- Ga3Al2N2P3 in Cm, neutral Ga vacancy (site 2 of 3), 30-atom cell: r²SCAN+rVV10 (remark: doubtful: the moment doesn't fit the electron count, so bands are partly filled on this k-mesh) net spin moment of the cell 1.148 μB, largest spin moment on one atom 0.275 μB
- LaIrGe2Si in I4mm, neutral Ir-on-La antisite, 25-atom cell: DFT (PBEsol) density of states within about 0.4 eV of the Fermi level 0.329 states/eV per atom
- B2 VRu in Pm3̄m, Zr_V, 1 out of 16: hybrid DFT (HSE06) substitution energy -0.42 eV
- BaPdZn2 in Cmcm, (001) surface, 11.3 Å film: r²SCAN+SOC (remark: doubtful: it includes the strain energy of another functional's geometry) surface energy 0.74 J/m2